| Formula | Case | Theory | Result |
|---|---|---|---|
| gaseous Ga(allyl)Me2⁺ | doublet, cation of: (allyl)dimethylgallium | ωB97X-D3(BJ) | charge on the Ga atom from Hirshfeld population analysis (HPA) 0.62 e; Hirshfeld charge of the allyl group 0.42 e; net Hirshfeld charge of each methyl (CH3) ligand -0.02 e; Hirshfeld N_α − N_β for the Ga atom 0.09; Hirshfeld spin population on the allyl ligand 0.90; Hirshfeld spin population per CH3 ligand 0 |
| gaseous GaI3⁻ | doublet, anion of: gallium triiodide | ωB97X-D3(BJ) | charge on the Ga atom from Hirshfeld population analysis (HPA) 0.05 e; Hirshfeld charge per I atom -0.35 e; Hirshfeld N_α − N_β for the Ga atom 0.57; per-atom I Hirshfeld spin population 0.14 |